Q: What does RPBE//r²SCAN+rVV10 give for the reaction 1/2 Cl2(g) → Cl(surface) on 0.25 ML O(hcp)-(2×2)/Ru(0001) + 11.9 Cl(ads) per nm² (in-plane supercell area: 1.01 nm2) (remark: r2SCAN+rVV10 missed its lab check; a rebuilt layer, which a real surface needn't reach)?
A: The coverage-averaged reaction energy, 0 → this coverage is -0.76 eV and the ΔEr averaged over the coverage interval starting at 7.9 nm⁻² and ending at this coverage is 0.21 eV.

Task: estimate the RPBE//r²SCAN+rVV10 result for the reaction N(surface) + 3/2 F2(g) → 3 F(surface) + 1/2 N2(g) on initially adsorbate-free β-Si3N4(0001) surface in a rearranged configuration, with N atoms replaced at an areal density of 4.0 nm⁻², each by 3 F (in-plane supercell area: 1.50 nm2) (remark: not checked against measurements; a rebuilt layer, which a real surface needn't reach; its edge-sharing tetrahedra may be unusually reactive).
Answer: coverage-averaged reaction energy, 0 → this coverage -12.69 eV

Q: What does rev-vdW-DF2//r²SCAN+rVV10 give for the reaction 1/2 F2(g) → F(surface) on initially bare NiSi(010), in the setting Pnma, whose b is the shortest axis, after adsorbing 10.6 F per nm² (1.13 nm² cell) (remark: not checked against measurements; a rebuilt layer, which a real surface needn't reach; the starting surface has a lower form)?
A: The coverage-averaged reaction energy, 0 → this coverage is -3.98 eV and the ΔEr averaged over the coverage interval starting at 7.1 nm⁻² and ending at this coverage is -3.61 eV.

Task: estimate the rev-vdW-DF2//r²SCAN+rVV10 result for the reaction HF(g) → F(surface) + 1/2 H2(g) on bare Cu(111) following fluorine adsorption, 6.1 × 10¹⁴ cm⁻² F added (in-plane supercell area: 0.66 nm2) (remark: r2SCAN+rVV10 missed its lab check).
Answer: coverage-averaged reaction energy, 0 → this coverage -0.09 eV

Task: estimate the rev-vdW-DF2//r²SCAN+rVV10 result for the reaction OH(surface) + 1/2 Br2(g) → Br(surface) + 1/2 O2(g) + 1/2 H2(g) on rearranged form of hydroxylated hexagonal La2O3(0001), with OH, after replacing 2.5 OH per nm² by Br (1.20 nm² cell) (remark: not checked against measurements; a rebuilt layer, which a real surface needn't reach).
Answer: coverage-averaged reaction energy, 0 → this coverage 0.86 eV

Task: estimate the RPBE//r²SCAN+rVV10 result for the reaction HCl(g) → HCl(surface, split or whole) on hydroxylated anatase TiO2(001), with 4.7 terminal OH per nm², after adsorbing 1.6 HCl per nm² (1.28 nm² cell) (remark: not checked against measurements).
Answer: coverage-averaged reaction energy, 0 → this coverage -0.33 eV and ΔEr averaged over the coverage interval starting at 0.8 nm⁻² and ending at this coverage -0.36 eV

Task: estimate the r²SCAN+rVV10 result for the reaction O(surface) + Br2(g) → 2 Br(surface) + 1/2 O2(g) on α-Al2O3(0001) (initially bare) after replacement of 5.1 O/nm² with 2 Br per O (in-plane supercell area: 1.37 nm2) (remark: not checked against measurements; a rebuilt layer, which a real surface needn't reach).
Answer: coverage-averaged reaction energy, 0 → this coverage 0.69 eV

Q: What does (RPA+rSE)@PBEsol//r²SCAN+rVV10 give for the reaction O(surface) + H2S(g) → S(surface) + H2O(g) on initially bare bixbyite In2O3(111), after replacing 3.4 O per nm² by S (in-plane supercell area: 1.78 nm2) (remark: not checked against measurements)?
A: The coverage-averaged reaction energy, 0 → this coverage is -0.89 eV.

Task: estimate the rev-vdW-DF2//r²SCAN+rVV10 result for the reaction F(g) → F(surface) on initially bare CoSi2(111), ending in a Si-Co-Si trilayer, after adsorbing 16.4 F per nm² (in-plane supercell area: 1.10 nm2) (remark: not checked against measurements; a rebuilt layer, which a real surface needn't reach; r2SCAN+rVV10's magnetism here may be an artefact).
Answer: coverage-averaged reaction energy, 0 → this coverage -5.10 eV

Q: What does RPBE//r²SCAN+rVV10 give for the reaction 1/2 Br2(g) → Br(surface) on clean p(2×2)-reconstructed Ge(100) surface with asymmetric (buckled) dimers after uptake of 4.7 Br atoms/nm² (in-plane supercell area: 1.28 nm2) (remark: r2SCAN+rVV10 missed its lab check on metals)?
A: The coverage-averaged reaction energy, 0 → this coverage is -1.44 eV and the ΔEr averaged over the coverage interval starting at 3.1 nm⁻² and ending at this coverage is -1.28 eV.

Q: What does r²SCAN+rVV10 give for the reaction Br(g) → Br(surface) on bare Al(110) following bromine adsorption, 8.9 × 10¹⁴ cm⁻² Br added (in-plane supercell area: 0.90 nm2) (remark: this method missed its lab check; a rebuilt layer, which a real surface needn't reach)?
A: The coverage-averaged reaction energy, 0 → this coverage is -3.24 eV.

Q: What does HSE06//r²SCAN+rVV10 give for the reaction OH(surface) + 1/2 Br2(g) → Br(surface) + 1/2 O2(g) + 1/2 H2(g) on OH-covered m-HfO2(001) with 7.6 nm⁻² bridge-bonded OH, after one-for-one Br-for-OH exchange of 5.7 OH nm⁻² (in-plane supercell area: 1.05 nm2) (remark: not checked against measurements)?
A: The coverage-averaged reaction energy, 0 → this coverage is 2.18 eV.

Q: What does r²SCAN+rVV10 give for the reaction H(g) → H(surface) on bare Mo(110) following hydrogen adsorption, 3.6 × 10¹⁴ cm⁻² H added (in-plane supercell area: 0.84 nm2) (remark: this method missed its lab check)?
A: The coverage-averaged reaction energy, 0 → this coverage is -3.16 eV.

Task: estimate the rev-vdW-DF2//r²SCAN+rVV10 result for the reaction O(surface) + F2(g) → 2 F(surface) + 1/2 O2(g) on α-MoO3(010) (initially bare) after replacement of 1.5 O/nm² with 2 F per O (in-plane supercell area: 1.29 nm2) (remark: not checked against measurements; the slab may be too thin).
Answer: coverage-averaged reaction energy, 0 → this coverage -3.19 eV

Task: estimate the rev-vdW-DF2//r²SCAN+rVV10 result for the reaction OH(surface) + HF(g) → F(surface) + H2O(g) on hydroxylated β-Ga2O3(010) slab with initial terminal and bridging OH densities of 5.8 and 5.8 nm⁻², respectively, and F in place of 5.8 OH per nm² (in-plane supercell area: 1.37 nm2) (remark: not checked against measurements).
Answer: coverage-averaged reaction energy, 0 → this coverage -0.26 eV and ΔEr averaged over the coverage interval starting at 2.9 nm⁻² and ending at this coverage -0.15 eV

Q: What does HSE06//r²SCAN+rVV10 give for the reaction HF(g) → HF(surface, split or whole) on HF-adsorbed α-quartz SiO2(0001) (7.0 molecules/nm², initially bare with Si–O–Si termination) (in-plane supercell area: 1.44 nm2) (remark: not checked against measurements; a rebuilt layer, which a real surface needn't reach)?
A: The coverage-averaged reaction energy, 0 → this coverage is -1.01 eV and the ΔEr averaged over the coverage interval starting at 4.9 nm⁻² and ending at this coverage is -0.56 eV.

Task: estimate the HSE06//r²SCAN+rVV10 result for the reaction NH2(surface) + 1/2 F2(g) → F(surface) + 1/2 N2(g) + H2(g) on GaN(0001) with a mixed termination of 75% Ga–NH2 and 25% Ga–NH3, after F replaces 5.7 × 10¹⁴ NH2 per cm² (in-plane supercell area: 1.05 nm2) (remark: not checked against measurements; the polar slab has an unscreened field).
Answer: coverage-averaged reaction energy, 0 → this coverage -2.87 eV

Task: estimate the rev-vdW-DF2//r²SCAN+rVV10 result for the reaction HBr(g) → Br(surface) + 1/2 H2(g) on bare Ag(100) following bromine adsorption, 18.1 × 10¹⁴ cm⁻² Br added (in-plane supercell area: 1.33 nm2) (remark: r2SCAN+rVV10 missed its lab check; a rebuilt layer, which a real surface needn't reach).
Answer: coverage-averaged reaction energy, 0 → this coverage -0.71 eV

Q: What does r²SCAN+rVV10 give for the reaction O(g) → O(surface) on bare W(110) following oxygen adsorption, 28.3 × 10¹⁴ cm⁻² O added (in-plane supercell area: 0.85 nm2) (remark: this method missed its lab check; a rebuilt layer, which a real surface needn't reach)?
A: The coverage-averaged reaction energy, 0 → this coverage is -6.34 eV.

Task: estimate the rev-vdW-DF2//r²SCAN+rVV10 result for the reaction H(surface) + 1/2 F2(g) → F(surface) + 1/2 H2(g) on H-terminated Si(100)-(2×1), one H per dimer atom, after substituting F for 3.4 H per nm² (in-plane supercell area: 1.18 nm2) (remark: r2SCAN+rVV10 missed its lab check on metals).
Answer: coverage-averaged reaction energy, 0 → this coverage -3.68 eV

Task: estimate the r²SCAN+rVV10 result for the reaction HBr(g) → HBr(surface, split or whole) on initially clean wurtzite ZnO(10-10) surface after adsorption of 1.5 HBr molecules per nm² (in-plane supercell area: 1.34 nm2) (remark: not checked against measurements).
Answer: coverage-averaged reaction energy, 0 → this coverage -2.56 eV and ΔEr averaged over the coverage interval starting at 0.7 nm⁻² and ending at this coverage -2.70 eV

Task: estimate the rev-vdW-DF2//r²SCAN+rVV10 result for the reaction HBr(g) → HBr(surface, split or whole) on HBr-dosed m-ZrO2(-111), initially clean, at an uptake of 0.8 HBr nm⁻² (in-plane supercell area: 1.33 nm2) (remark: not checked against measurements).
Answer: coverage-averaged reaction energy, 0 → this coverage -1.95 eV

Q: What does r²SCAN+rVV10 give for the reaction OH(surface) + HF(g) → F(surface) + H2O(g) on rearranged variant of OH/a-InGaZnO4 after 0.9 F-for-OH substitutions per nm² (in-plane supercell area: 1.16 nm2) (remark: not checked against measurements; one patch of a glass that a learned potential made)?
A: The coverage-averaged reaction energy, 0 → this coverage is -0.38 eV.

Task: estimate the rev-vdW-DF2//r²SCAN+rVV10 result for the reaction Br(g) → Br(surface) on RuAl(110) slab, initially bare, with Br surface coverage of 4.0 atoms per square nanometre (in-plane supercell area: 1.00 nm2) (remark: r2SCAN+rVV10 missed its lab check; r2SCAN+rVV10's magnetism here may be an artefact).
Answer: coverage-averaged reaction energy, 0 → this coverage -3.39 eV